Be-substituted InAlP2 (P-4m2, 12.5% of the Al sublattice, dopant concentration 1.4×10²¹ cm⁻³) (ordered alloy, periodic array of neutral dopants, at the undoped r2SCAN lattice, no spin-orbit coupling) was studied in TASK on r²SCAN geometries (remark: the same calculation in HSE06 missed its lab check), where its Drude effective mass for an equal density of holes in the rigid bands of the undoped host equals 0.676 m_0 and its bare plasma energy for the same number of holes in the rigid bands of the undoped host equals 1.67 eV.
Within LAK on r²SCAN geometries, InAlP2:Cd (P-4m2, [Cd] = 6.8×10²⁰ cm⁻³, 6.25% of In sites) (ordered alloy, periodic array of neutral dopants, at the undoped r2SCAN lattice, no spin-orbit coupling) (remark: the same calculation in HSE06 missed its lab check) is found to have a Drude effective mass for an equal density of holes in the rigid bands of the undoped host of 0.700 m_0 and a bare plasma energy for the same number of holes in the rigid bands of the undoped host of 1.16 eV.
2H-MoTe2 (P63/mmc) with V on 2% of the Mo sites (2.6×10²⁰ cm⁻³) (bulk layered crystal, periodic array of neutral dopants, at the undoped r2SCAN+rVV10 lattice, no spin-orbit coupling) was studied in LAK on r²SCAN+rVV10 geometries (remark: the same calculation in HSE06 missed its lab check; the sampled k-points may miss some valleys), where its hole optical effective mass (undoped host, same hole concentration, jellium background) equals 1.14 m_0 and its unscreened Drude plasma frequency of the pure host with equivalent jellium-compensated hole doping equals 0.561 eV.
cubic SrTiO3 (Pm-3m) with Cl on 4.17% of the O sites (2.1×10²¹ cm⁻³) (periodic array of neutral dopants, at the undoped r2SCAN lattice, no spin-orbit coupling) was studied in r²SCAN (remark: the same calculation in HSE06 missed its lab check; forms that distort the whole host were lower), where its optical effective mass of the undoped host in the rigid-band approximation at the same electron concentration equals 0.783 m_0 and its unscreened plasma energy of the undoped host in the rigid-band approximation at the same electron concentration equals 1.92 eV.
InAlP2:Mg (P-4m2, [Mg] = 3.4×10²⁰ cm⁻³, 3.12% of Al sites) (ordered alloy, periodic array of neutral dopants, at the undoped r2SCAN lattice, no spin-orbit coupling) was studied in r²SCAN (remark: the same calculation in HSE06 missed its lab check), where its Drude effective mass for an equal density of holes in the rigid bands of the undoped host equals 0.589 m_0 and its bare plasma energy for the same number of holes in the rigid bands of the undoped host equals 0.893 eV.
Within HSE06 on r²SCAN+rVV10 geometries, 2H-WS2 (P63/mmc) with V on 3.12% of the W sites (5.7×10²⁰ cm⁻³) (bulk layered crystal, periodic array of neutral dopants, at the undoped r2SCAN+rVV10 lattice, no spin-orbit coupling) (remark: this method missed its lab check) is found to have a Drude effective mass for an equal density of holes in the rigid bands of the undoped host of 0.715 m_0 and a bare plasma energy for the same number of holes in the rigid bands of the undoped host of 1.05 eV.
Within r²SCAN, AlAs (F-43m) with Te on 1.56% of the As sites (3.4×10²⁰ cm⁻³) (periodic array of neutral dopants, at the undoped r2SCAN lattice, no spin-orbit coupling) (remark: the same calculation in HSE06 missed its lab check) is found to have an optical effective mass of the undoped host in the rigid-band approximation at the same electron concentration of 0.376 m_0 and an unscreened plasma energy of the undoped host in the rigid-band approximation at the same electron concentration of 1.12 eV.
AlSb (space group F-43m) doped with Be to 1.1×10²¹ cm⁻³ (6.25% substitution of Al) (periodic array of neutral dopants, at the undoped r2SCAN+rVV10 lattice, no spin-orbit coupling) was studied in LAK on r²SCAN geometries (remark: the same calculation in HSE06 missed its lab check), where its Drude effective mass for an equal density of holes in the rigid bands of the undoped host equals 0.446 m_0 and its bare plasma energy for the same number of holes in the rigid bands of the undoped host equals 1.82 eV.
Si3Ge:Zn (P-4m2, [Zn] = 7.5×10²⁰ cm⁻³, 6.25% of Ge sites) (ordered alloy, periodic array of neutral dopants, at the undoped r2SCAN lattice, no spin-orbit coupling) was studied in TASK on r²SCAN geometries (remark: the same calculation in HSE06 missed its lab check), where its Drude effective mass for an equal density of holes in the rigid bands of the undoped host equals 0.344 m_0 and its bare plasma energy for the same number of holes in the rigid bands of the undoped host equals 2.46 eV.
Within LAK on r²SCAN geometries, BP (F-43m) with Te on 1.56% of the P sites (6.7×10²⁰ cm⁻³) (periodic array of neutral dopants, at the undoped r2SCAN lattice, no spin-orbit coupling) (remark: the same calculation in HSE06 missed its lab check) is found to have an optical effective mass of the undoped host in the rigid-band approximation at the same electron concentration of 0.378 m_0 and an unscreened plasma energy of the undoped host in the rigid-band approximation at the same electron concentration of 1.56 eV.
Si3Ge:Ga (P-4m2, [Ga] = 1.9×10²⁰ cm⁻³, 1.56% of Ge sites) (ordered alloy, periodic array of neutral dopants, at the undoped r2SCAN lattice, no spin-orbit coupling) was studied in r²SCAN (remark: the same calculation in HSE06 missed its lab check), where its Drude effective mass for an equal density of holes in the rigid bands of the undoped host equals 0.315 m_0 and its bare plasma energy for the same number of holes in the rigid bands of the undoped host equals 0.908 eV.
Within LAK on r²SCAN geometries, BAs (F-43m) with Te on 6.25% of the As sites (2.3×10²¹ cm⁻³) (periodic array of neutral dopants, at the undoped r2SCAN lattice, no spin-orbit coupling) (remark: the same calculation in HSE06 missed its lab check) is found to have an optical effective mass of the undoped host in the rigid-band approximation at the same electron concentration of 0.419 m_0 and an unscreened plasma energy of the undoped host in the rigid-band approximation at the same electron concentration of 2.74 eV.
Within HSE06 on r²SCAN geometries, BP (space group F-43m) doped with Te to 1.3×10²¹ cm⁻³ (3.12% substitution of P) (periodic array of neutral dopants, at the undoped r2SCAN lattice, no spin-orbit coupling) (remark: this method missed its lab check) is found to have an optical effective mass of the undoped host in the rigid-band approximation at the same electron concentration of 0.410 m_0 and an unscreened plasma energy of the undoped host in the rigid-band approximation at the same electron concentration of 2.12 eV.
Within TASK on r²SCAN geometries, AlP (F-43m) with Ge replacing 3.12% of the Al atoms (7.6×10²⁰ cm⁻³) (periodic array of neutral dopants, at the undoped r2SCAN lattice, no spin-orbit coupling) (remark: the same calculation in HSE06 missed its lab check; dopant states pin the Fermi level, so the carrier count is an estimate) is found to have an optical effective mass of the undoped host in the rigid-band approximation at the same electron concentration of 0.339 m_0 and an unscreened plasma energy of the undoped host in the rigid-band approximation at the same electron concentration of 0.725 eV.
Cd-substituted GaAlAs2 (P-4m2, 12.5% of the Ga sublattice, dopant concentration 1.4×10²¹ cm⁻³) (ordered alloy, periodic array of neutral dopants, at the undoped r2SCAN lattice, no spin-orbit coupling) was studied in TASK on r²SCAN geometries (remark: the same calculation in HSE06 missed its lab check), where its Drude effective mass for an equal density of holes in the rigid bands of the undoped host equals 0.503 m_0 and its bare plasma energy for the same number of holes in the rigid bands of the undoped host equals 1.94 eV.
Within LAK on r²SCAN geometries, InAlP2 (P-4m2) with C on 3.12% of the P sites (6.8×10²⁰ cm⁻³) (ordered alloy, periodic array of neutral dopants, at the undoped r2SCAN lattice, no spin-orbit coupling) (remark: the same calculation in HSE06 missed its lab check) is found to have a Drude effective mass for an equal density of holes in the rigid bands of the undoped host of 0.700 m_0 and a bare plasma energy for the same number of holes in the rigid bands of the undoped host of 1.16 eV.
BP (space group F-43m) doped with Ge to 2.7×10²¹ cm⁻³ (6.25% substitution of P) (periodic array of neutral dopants, at the undoped r2SCAN lattice, no spin-orbit coupling) was studied in HSE06 on r²SCAN geometries (remark: this method missed its lab check), where its Drude effective mass for an equal density of holes in the rigid bands of the undoped host equals 0.442 m_0 and its bare plasma energy for the same number of holes in the rigid bands of the undoped host equals 2.89 eV.
3C-SiC:Se (F-43m, 1.56% of C sites, [Se] = 7.6×10²⁰ cm⁻³) (periodic array of neutral dopants, at the undoped r2SCAN lattice, no spin-orbit coupling) was studied in LAK on r²SCAN geometries (remark: the same calculation in HSE06 missed its lab check), where its optical effective mass of the undoped host in the rigid-band approximation at the same electron concentration equals 0.379 m_0 and its unscreened plasma energy of the undoped host in the rigid-band approximation at the same electron concentration equals 2.34 eV.
BAs (F-43m) with Cd on 3.12% of the B sites (1.1×10²¹ cm⁻³) (periodic array of neutral dopants, at the undoped r2SCAN lattice, no spin-orbit coupling) was studied in TASK on r²SCAN geometries (remark: the same calculation in HSE06 missed its lab check), where its Drude effective mass for an equal density of holes in the rigid bands of the undoped host equals 0.311 m_0 and its bare plasma energy for the same number of holes in the rigid bands of the undoped host equals 2.25 eV.
BAs (space group F-43m) doped with S to 2.3×10²¹ cm⁻³ (6.25% substitution of As) (periodic array of neutral dopants, at the undoped r2SCAN lattice, no spin-orbit coupling) was studied in HSE06 on r²SCAN geometries (remark: this method missed its lab check), where its optical effective mass of the undoped host in the rigid-band approximation at the same electron concentration equals 0.392 m_0 and its unscreened plasma energy of the undoped host in the rigid-band approximation at the same electron concentration equals 2.83 eV.
Within TASK on r²SCAN geometries, Ce_Ga-substituted α-Ga2O3 (R-3c) at an Ce fraction of 1.56% on the Ga site, 6.5×10²⁰ cm⁻³ (periodic array of neutral dopants, at the undoped r2SCAN lattice, no spin-orbit coupling) (remark: the same calculation in HSE06 missed its lab check; dopant states pin the Fermi level, so the carrier count is an estimate) is found to have an optical effective mass of the undoped host in the rigid-band approximation at the same electron concentration of 0.315 m_0 and an unscreened plasma energy of the undoped host in the rigid-band approximation at the same electron concentration of 0.694 eV.
AlP (F-43m) with Se replacing 3.12% of the P atoms (7.6×10²⁰ cm⁻³) (periodic array of neutral dopants, at the undoped r2SCAN lattice, no spin-orbit coupling) was studied in HSE06 on r²SCAN geometries (remark: this method missed its lab check), where its optical effective mass of the undoped host in the rigid-band approximation at the same electron concentration equals 0.408 m_0 and its unscreened plasma energy of the undoped host in the rigid-band approximation at the same electron concentration equals 1.60 eV.
AlAs (F-43m) with Te replacing 3.12% of the As atoms (6.8×10²⁰ cm⁻³) (periodic array of neutral dopants, at the undoped r2SCAN lattice, no spin-orbit coupling) was studied in r²SCAN (remark: the same calculation in HSE06 missed its lab check), where its optical effective mass of the undoped host in the rigid-band approximation at the same electron concentration equals 0.409 m_0 and its unscreened plasma energy of the undoped host in the rigid-band approximation at the same electron concentration equals 1.52 eV.
cubic BN (F-43m) with C on 3.12% of the N sites (2.7×10²¹ cm⁻³) (periodic array of neutral dopants, at the undoped r2SCAN lattice, site symmetry -43m, no spin-orbit coupling) was studied in HSE06 on r²SCAN geometries (remark: this method missed its lab check; another form is close in energy, and other methods may prefer it), where its Drude effective mass for an equal density of holes in the rigid bands of the undoped host equals 0.706 m_0 and its bare plasma energy for the same number of holes in the rigid bands of the undoped host equals 2.28 eV.
Within HSE06 on r²SCAN geometries, Zn-substituted InAlP2 (P-4m2, 12.5% of the Al sublattice, dopant concentration 1.4×10²¹ cm⁻³) (ordered alloy, periodic array of neutral dopants, at the undoped r2SCAN lattice, no spin-orbit coupling) (remark: this method missed its lab check) is found to have a Drude effective mass for an equal density of holes in the rigid bands of the undoped host of 0.667 m_0 and a bare plasma energy for the same number of holes in the rigid bands of the undoped host of 1.68 eV.
AlAs (space group F-43m) doped with C to 1.4×10²¹ cm⁻³ (6.25% substitution of As) (periodic array of neutral dopants, at the undoped r2SCAN lattice, no spin-orbit coupling) was studied in LAK on r²SCAN geometries (remark: the same calculation in HSE06 missed its lab check), where its Drude effective mass for an equal density of holes in the rigid bands of the undoped host equals 0.593 m_0 and its bare plasma energy for the same number of holes in the rigid bands of the undoped host equals 1.78 eV.
BP (F-43m) with Se replacing 1.56% of the P atoms (6.7×10²⁰ cm⁻³) (periodic array of neutral dopants, at the undoped r2SCAN lattice, no spin-orbit coupling) was studied in TASK on r²SCAN geometries (remark: the same calculation in HSE06 missed its lab check), where its optical effective mass of the undoped host in the rigid-band approximation at the same electron concentration equals 0.352 m_0 and its unscreened plasma energy of the undoped host in the rigid-band approximation at the same electron concentration equals 1.62 eV.
2H-MoS2 (P63/mmc) with V on 3.12% of the Mo sites (5.8×10²⁰ cm⁻³) (bulk layered crystal, periodic array of neutral dopants, at the undoped r2SCAN+rVV10 lattice, no spin-orbit coupling) was studied in HSE06 on r²SCAN+rVV10 geometries (remark: this method missed its lab check), where its Drude effective mass for an equal density of holes in the rigid bands of the undoped host equals 0.790 m_0 and its bare plasma energy for the same number of holes in the rigid bands of the undoped host equals 1.00 eV.
BAs (space group F-43m) doped with Zn to 1.1×10²¹ cm⁻³ (3.12% substitution of B) (periodic array of neutral dopants, at the undoped r2SCAN lattice, no spin-orbit coupling) was studied in HSE06 on r²SCAN geometries (remark: this method missed its lab check), where its Drude effective mass for an equal density of holes in the rigid bands of the undoped host equals 0.352 m_0 and its bare plasma energy for the same number of holes in the rigid bands of the undoped host equals 2.11 eV.
Within LAK on r²SCAN geometries, AlAs (F-43m) with Zn replacing 1.56% of the Al atoms (3.4×10²⁰ cm⁻³) (periodic array of neutral dopants, at the undoped r2SCAN lattice, no spin-orbit coupling) (remark: the same calculation in HSE06 missed its lab check) is found to have a Drude effective mass for an equal density of holes in the rigid bands of the undoped host of 0.553 m_0 and a bare plasma energy for the same number of holes in the rigid bands of the undoped host of 0.923 eV.